{"compound": "monoclinic CaSb2F12", "space_group": "No. 5", "method": "HSEsol", "theoretical minimum direct band gap [eV]": 7.274}
{"compound": "(10-10)-oriented trigonal Ca2H3Br surface", "space_group": "No. 164", "system": "10.0 Å film", "method": "MGGAC", "theoretical minimum direct band gap [eV]": 3.019}
{"compound": "(101)-oriented tetragonal LaTeSe2O surface", "space_group": "No. 129", "system": "7.9 Å film", "method": "HSE06", "theoretical minimum direct band gap [eV]": 0.543}
{"compound": "monoclinic Sc2STe2", "space_group": "No. 8", "system": "free-standing 2D crystal, 2 layers", "method": "r²SCAN+rVV10", "theoretical minimum direct band gap [eV]": 0.287}
{"compound": "MgBiO3", "space_group": "R-3", "system": "(11-20) surface, 11.1 Å film", "method": "HISS+SOC", "theoretical minimum direct band gap [eV]": 3.018}
{"compound": "orthorhombic CsNa2H3", "space_group": "No. 71", "method": "HSEsol", "theoretical minimum direct band gap [eV]": 4.154, "harmonic average of the effective mass of holes over crystal directions [m₀]": 0.986}
{"compound": "(100)-oriented tetragonal PbCdZn2Se4 surface", "space_group": "No. 82", "system": "15.3 Å film", "method": "HSE06", "theoretical minimum direct band gap [eV]": 2.257}
{"compound": "As2O3", "space_group": "C2", "system": "sheet, 4 layers", "experiment": "bulk As2O3 (monoclinic, P21/c): band gap = 4.0 eV", "method": "HSE06+D3", "theoretical minimum direct band gap [eV]": 5.258}
{"compound": "Be2ZnTe3", "space_group": "Cc", "system": "(010) surface, 12.2 Å film", "method": "r²SCAN+rVV10", "theoretical minimum direct band gap [eV]": 2.509}
{"compound": "(11-20)-oriented rhombohedral Pb4CdS3Se2 surface", "space_group": "No. 160", "system": "4.2 Å film", "method": "HISS", "theoretical minimum direct band gap [eV]": 2.845}
{"compound": "monoclinic K2PbSSe", "space_group": "No. 11", "method": "HISS", "theoretical minimum direct band gap [eV]": 2.130}
{"compound": "YS2", "space_group": "P21/c", "system": "(001) surface, 3.9 Å film", "method": "HSE06", "theoretical minimum direct band gap [eV]": 3.680}
{"compound": "(100)-oriented tetragonal ordered Mg0.4Cd0.2Zn0.4S surface", "space_group": "No. 119", "system": "7.8 Å film", "method": "HSE06", "theoretical minimum direct band gap [eV]": 3.401}
{"compound": "(10-10)-oriented trigonal SrSiV2O8 surface", "space_group": "No. 147", "system": "9.2 Å film", "method": "optB86b-vdW", "theoretical minimum direct band gap [eV]": 2.776}
{"compound": "rhombohedral ordered Mg0.2Cd0.2Zn0.6Te", "space_group": "No. 160", "method": "HSE06", "theoretical minimum direct band gap [eV]": 1.896}
{"compound": "(110)-oriented orthorhombic Tl2Cu2GeTe4 surface", "space_group": "No. 42", "system": "4.1 Å film", "method": "HISS", "theoretical minimum direct band gap [eV]": 1.395}
{"compound": "(010)-oriented orthorhombic SrI2 surface", "space_group": "No. 61", "system": "15.2 Å film", "method": "PBEsol", "theoretical minimum direct band gap [eV]": 3.751}
{"compound": "(11-20)-oriented rhombohedral ordered Mg0.4Cd0.6S surface", "space_group": "No. 166", "system": "7.5 Å film", "method": "HISS", "theoretical minimum direct band gap [eV]": 2.088}
{"compound": "(010)-oriented monoclinic ordered Mg0.5Cd0.25Zn0.25Se surface", "space_group": "No. 8", "system": "8.3 Å film", "method": "HISS", "theoretical minimum direct band gap [eV]": 3.564}
{"compound": "(010)-oriented monoclinic Rb2CaZn2Se4 surface", "space_group": "No. 12", "system": "4.1 Å film", "method": "r²SCAN", "theoretical minimum direct band gap [eV]": 2.783}
{"compound": "SnZnSeTe", "space_group": "P63mc", "method": "sX-LDA", "theoretical minimum direct band gap [eV]": 1.052}
{"compound": "(11-20)-oriented trigonal ordered In0.5Al1.5NAs surface", "space_group": "No. 156", "system": "5.5 Å film", "method": "HSE06", "theoretical minimum direct band gap [eV]": 1.454}
{"compound": "(001)-oriented tetragonal CsTcO4 surface", "system": "10.4 Å film", "method": "HSE06", "theoretical minimum direct band gap [eV]": 5.318}
{"compound": "tetragonal KNaMoO2F4", "space_group": "No. 129", "method": "HSE06", "theoretical minimum direct band gap [eV]": 3.432}
{"compound": "(100)-oriented monoclinic LaYCrN4 surface", "space_group": "No. 11", "system": "10.5 Å film", "method": "HSE06", "theoretical minimum direct band gap [eV]": 2.098}
{"compound": "(100)-oriented tetragonal ordered Ga0.2Al0.8As0.6Sb0.4 surface", "space_group": "No. 119", "system": "4.2 Å film", "method": "HISS", "theoretical minimum direct band gap [eV]": 2.291}
{"compound": "(100)-oriented monoclinic K2HOBr surface", "space_group": "No. 11", "system": "12.6 Å film", "method": "PBE0@PBE", "theoretical minimum direct band gap [eV]": 5.670}
{"compound": "Y2Te3", "space_group": "Fddd", "system": "(001) surface, 12.9 Å film", "method": "vdW-DF3-opt2", "theoretical minimum direct band gap [eV]": 1.111}
{"compound": "LaBr3", "system": "(0001) slab, about 11 Å thick, with I for the outermost Br", "method": "HSE06", "theoretical minimum direct band gap [eV]": 3.943}
{"compound": "orthorhombic GeSb2Te4", "space_group": "No. 55", "method": "HSE06", "theoretical minimum direct band gap [eV]": 0.533}
{"compound": "(11-20)-oriented rhombohedral CdS surface", "space_group": "No. 160", "system": "6.2 Å film", "experiment": "bulk CdS (greenockite, P63mc): band gap = 2.4 eV", "method": "HSE06", "theoretical minimum direct band gap [eV]": 2.839}
{"compound": "(100)-oriented tetragonal KLi2F3 surface", "space_group": "No. 139", "system": "3.8 Å film", "method": "r²SCAN+D3(BJ)", "theoretical minimum direct band gap [eV]": 6.873}